First-principles data

HSE06-D3(BJ)//r2SCAN+rVV10 gives the etch step (*O)3SiF + SF4(g) → (*O)2SiF2 + *OSF3 (SF4 breaking the Si-O back bond) on amorphous SiO2 with a surface OH concentration of 4.1 × 10¹⁴ cm⁻² (reacting Si: initial d(Si-F) = 1.58 Å, d(Si-O) = 1.60, 1.61, 1.63 Å, 1.60 Å bond broken, 1.45 nm² supercell) (remark: r2SCAN+rVV10 missed its lab check on barriers; one patch of a glass that a learned potential made; one site of one small amorphous model; the reference surface relaxed to a lower form; the surface is metastable, as it has a lower form) an activation barrier (from the adsorbed state) of 1.07 eV, a transition-state energy (relative to the separated reactants) of 0.55 eV, a reverse barrier of 0.21 eV and an overall barrier (largest rise from any state to a later one) of 1.07 eV.
HSE06-D3(BJ)//r2SCAN+rVV10 gives the reaction Si-H* + MoOF4 → Si-F* + MoHOF3 on Si(100)-(2×1), with one H on each dimer atom (1.18 nm² cell) (remark: r2SCAN+rVV10 missed its lab check on barriers; an electron probably moves on adsorption) an activation barrier (from the adsorbed state) of 1.05 eV.